Calculated properties

compound & symmetry & case & method & result \\
\hline
Pd$_{2}$BaF$_{6}$ & No. 139 & - & DFT-r2SCAN & energy above hull 72 meV/atom; cohesive energy 4.00 eV/atom; density 5.37 g/cm³ \\
SnPu$_{2}$Cl$_{8}$ & No. 12 & - & DFT-HSE06 & calculated least direct gap 3.24 eV \\
SnPd$_{4}$Ba$_{2}$Ge$_{3}$ & No. 115 & 119Sn Mössbauer spectroscopy & DFT-r2SCAN & isomer shift against CaSnO3 or SnO2 (Sn) 2.04 mm/s; quadrupole splitting (Sn) 1.44 mm/s; field gradient Vzz (Sn) -17.3 ×10²¹ V/m²; field gradient's asymmetry (Sn) 0.00 \\
GaSe$_{2}$ & No. 2 & - & r²SCAN+rVV10 shifted to the HSE06 gap & calculated onset above band gap 0.11 eV; onset of direct absorption at 10 per μm 3.15 eV; direct absorption at 589 nm 2.5 per μm; efficiency of an ideal solar cell 0.5 μm thick by direct absorption 24.9 % \\
PdSi$_{3}$P$_{4}$ & No. 121 & - & DFT-r2SCAN & elastic constant (C11) 162 GPa; elastic constant (C12) 81.3 GPa; elastic constant (C13) 83.7 GPa; elastic constant (C33) 169 GPa; elastic constant (C44) 72.8 GPa; elastic constant (C66) 71.5 GPa \\
Sc$_{2}$Y$_{3}$S$_{7}$ & No. 8 & - & DFT-r2SCAN & wavelength (dip in reflectance) 680 nm; reflectance (dip in reflectance) 14 % \\
CuRu$_{5}$Y$_{6}$ & No. 71 & - & DFT-r2SCAN & wavelength (dip in reflectance) 410 nm; reflectance (dip in reflectance) 37 % \\
ZnPr$_{2}$BaO$_{5}$ & No. 140 & - & DFT-r2SCAN & electrons per atom (filled shells, O 2p) 5.1; band centre from the valence band top (filled shells, O 2p) -1.77 eV \\
RuCaRa$_{2}$O$_{6}$ & No. 225 & - & DFT-r2SCAN & colour CIELAB (L*) 57; colour CIELAB (a*) -2; colour CIELAB (b*) 0.00; colour CIELAB (C*) 2 \\
Pu$_{3}$NpRb$_{4}$O$_{12}$ & No. 71 & - & DFT-r2SCAN & calculated band gap 0.74 eV \\
NiTi$_{3}$O & No. 63 & - & DFT-r2SCAN & elastic constant (C11) 327 GPa; elastic constant (C12) 135 GPa; elastic constant (C13) 113 GPa; elastic constant (C22) 292 GPa; elastic constant (C23) 119 GPa; elastic constant (C33) 345 GPa \\
GaZrY & No. 129 & - & DFT-r2SCAN & electrons per atom (filled shells, Y 4d) 1.9; band centre from the Fermi level (filled shells, Y 4d) -1.38 eV; electrons per atom (filled shells, Zr 4d) 3.1; band centre from the Fermi level (filled shells, Zr 4d) -1.24 eV; electrons per atom (filled shells, Ga 4s) 1.2; band centre from the Fermi level (filled shells, Ga 4s) -6.20 eV \\
IrNbTi$_{4}$ & No. 12 & - & DFT-r2SCAN & resistivity times mean free path along worst axis 16.7 ×10⁻¹⁶ Ω m² \\
PuRhAcO$_{6}$ & No. 149 & - & r²SCAN+U & mean Bader charge (Rh) 1.48 e; mean Bader charge (Ac) 2.41 e; mean Bader charge (Pu) 2.59 e; mean Bader charge (O) -1.08 e \\
Zn4AsPI2 & I-4 & - & r²SCAN+rVV10 & electrons per atom (filled shells, Zn 3d) 10; band centre from the valence band top (filled shells, Zn 3d) -6.55 eV; electrons per atom (filled shells, As 4s) 1.8; band centre from the valence band top (filled shells, As 4s) -10.28 eV; electrons per atom (filled shells, As 4p) 4.7; band centre from the valence band top (filled shells, As 4p) -1.78 eV \\
Sc2Ru5ZnB2 & P4/mbm & - & DFT-r2SCAN & wavelength (dip in reflectance) 520 nm; reflectance (dip in reflectance) 41 % \\